{"formula": "Cu2GeSiTe4", "sg": "Fmm2", "xc": "hybrid DFT (HSE06)", "theoretical smallest direct gap [eV]": 0.78, "theoretical band-gap energy (incl. SOC) [eV]": 0.12, "theoretical minimum direct band gap with spin-orbit coupling [eV]": 0.64}
{"formula": "Nd₅O₄(TeO₃)₂Cl₃", "sg": "C2/m, no. 12", "xc": "DFT (r2SCAN)", "electron density-of-states effective mass [m_e]": 2.9, "effective DOS Nc (T = 300 K) [cm⁻³]": 1.2e+20, "energy separation to the next conduction band [eV]": 0.56, "effective mass of holes [m_e]": 2.3, "density-of-states mass md* for holes [m_e]": 7.6, "valence-band effective DOS at 300 K [cm⁻³]": 5.3e+20}